Task: estimate the r²SCAN result for an In vacancy with added H near the interface of amorphous HfO2 on amorphous In2O3 (0.8 Å into the amorphous In2O3 from interface 1) (remark: one site in one model; not checked against measurements).
Answer: Eb(H) referenced to H interstitial 4.9 Å inside a-In₂O₃, bound > 0, EF = midgap of a-In₂O₃ 0.26 eV and Eb (positive if bound) vs. interstitial H 4.9 Å into amorphous In₂O₃, EF at the conduction band minimum of amorphous In₂O₃ 0.39 eV